{"compound": "NbLi4CsO5", "space_group": "P-1, triclinic", "method": "hybrid DFT (HSE06)", "computed least direct gap [eV]": 5.26, "computed band gap with spin-orbit coupling [eV]": 5.26}
{"compound": "CaInF5", "space_group": "Immm", "method": "hybrid DFT (HSE06)", "computed least direct gap [eV]": 7.50, "computed band gap with spin-orbit coupling [eV]": 7.36}
{"compound": "Cs2TeOF4", "space_group": "Cmcm", "method": "DFT (r2SCAN)", "computed least direct gap [eV]": 5.72, "computed band gap with spin-orbit coupling [eV]": 5.61}
{"compound": "HgAg2TlF8", "space_group": "F222, orthorhombic", "method": "hybrid DFT (HSE06)", "computed least direct gap [eV]": 1.60, "computed band gap with spin-orbit coupling [eV]": 1.48}
{"compound": "ScPSe3S", "space_group": "P-1", "method": "hybrid DFT (HSE06)", "computed least direct gap [eV]": 2.07, "computed band gap with spin-orbit coupling [eV]": 1.98}
{"compound": "CoMnV4O12", "space_group": "P1", "method": "hybrid DFT (HSE06)", "computed least direct gap [eV]": 2.80}
{"compound": "Tl3Sm2HoTe6", "space_group": "C2/m", "method": "hybrid DFT (HSE06)", "remark": "4f levels left out", "computed least direct gap [eV]": 1.67, "computed band gap with spin-orbit coupling [eV]": 0.81, "computed least direct gap with spin-orbit coupling [eV]": 1.45}
{"compound": "CrBiCl6", "space_group": "C2, monoclinic", "method": "hybrid DFT (HSE06)", "computed least direct gap [eV]": 3.53, "computed band gap with spin-orbit coupling [eV]": 3.40}
{"compound": "Ti2CdSrO6", "space_group": "C2/c, monoclinic", "method": "hybrid DFT (HSE06)", "computed least direct gap [eV]": 5.01, "computed band gap with spin-orbit coupling [eV]": 4.77}
{"compound": "HoScS3", "space_group": "Pnma", "method": "hybrid DFT (HSE06)", "remark": "4f levels left out", "computed least direct gap [eV]": 2.96}
{"compound": "AsSe", "space_group": "P212121, orthorhombic", "method": "hybrid DFT (HSE06)", "computed least direct gap [eV]": 1.61, "computed band gap with spin-orbit coupling [eV]": 1.31, "expt.": "AsSe (amorphous): optical gap 2.0 eV (approximate)"}
{"compound": "CsBrO4", "space_group": "I41/amd, tetragonal", "method": "hybrid DFT (HSE06)", "computed least direct gap [eV]": 5.61, "computed band gap with spin-orbit coupling [eV]": 5.62}
{"compound": "BaCm(CO3)2F", "space_group": "R-3m", "method": "hybrid DFT (HSE06)", "computed least direct gap [eV]": 6.19, "computed band gap with spin-orbit coupling [eV]": 5.63}
{"compound": "Sc5YN6", "space_group": "C2/m, monoclinic", "method": "hybrid DFT (HSE06)", "computed least direct gap [eV]": 1.85, "computed band gap with spin-orbit coupling [eV]": 0.94}
{"compound": "C16H20N10O4S2Zn", "space_group": "P-1, triclinic", "method": "hybrid DFT (HSE06)", "computed least direct gap [eV]": 3.67, "computed band gap with spin-orbit coupling [eV]": 3.67}
{"compound": "CrYBr6", "space_group": "C2, monoclinic", "method": "hybrid DFT (HSE06)", "computed least direct gap [eV]": 3.24}
{"compound": "C15H15FN2O3", "space_group": "P-1, triclinic", "method": "r2SCAN+rVV10", "computed least direct gap [eV]": 3.31}
{"compound": "NiCuSrF6", "space_group": "C2, monoclinic", "method": "hybrid DFT (HSE06)", "computed least direct gap [eV]": 4.57}
{"compound": "C6H7NO3", "space_group": "P21/m, monoclinic", "method": "hybrid DFT (HSE06)", "computed least direct gap [eV]": 4.45, "computed band gap with spin-orbit coupling [eV]": 4.23}
{"compound": "Sn3LiCl7", "space_group": "C2221, orthorhombic", "method": "r2SCAN+rVV10", "computed least direct gap [eV]": 3.29, "computed band gap with spin-orbit coupling [eV]": 3.11}
{"compound": "Sn2ScRbF8", "space_group": "P-1, triclinic", "method": "hybrid DFT (HSE06)", "computed least direct gap [eV]": 4.43, "computed band gap with spin-orbit coupling [eV]": 4.07, "computed least direct gap with spin-orbit coupling [eV]": 4.40}
{"compound": "ReKH2Cl8", "space_group": "P-1, triclinic", "method": "hybrid DFT (HSE06)", "computed least direct gap [eV]": 1.26}
{"compound": "KSmSe4", "space_group": "P4/nbm", "method": "hybrid DFT (HSE06)", "remark": "4f levels left out", "computed least direct gap [eV]": 2.16}
{"compound": "SnAl2MgO6", "space_group": "R3, rhombohedral", "method": "hybrid DFT (HSE06)", "computed least direct gap [eV]": 5.22, "computed band gap with spin-orbit coupling [eV]": 5.16, "computed least direct gap with spin-orbit coupling [eV]": 5.21}